First-principles data

PBEsol+DMFT predicts that Mo replacing Al in zinc-blende AlP [#216] (1 in every 27 substituted) has a maximum PM-phase persistent d-shell moment of 1.835 Bohr magnetons and a max. instantaneous d moment of 2.362 Bohr magnetons.

r2SCAN+SOC predicts that Mg replacing Cu (site 1 of 2) in AlCu2InO4 [#51] (1 in every 8 substituted) (remark: doubtful: it includes the strain energy of another functional's geometry) has a substitution energy of -0.92 eV.

optB88-vdW gives a neutral Cu interstitial in Al2AsGaN2 [#1] (24-atom cell, chemical potentials of the pure elements) (remark: doubtful: it includes the strain energy of another functional's geometry) a formation enthalpy of 2.79 eV.

HSE06 gives a (101)-oriented Ga3Nb4V surface [#140] (d_slab = 8.9 Å) a density of states N(E) averaged over approximately E_F ± 0.2 eV of 0.632 states/eV per atom.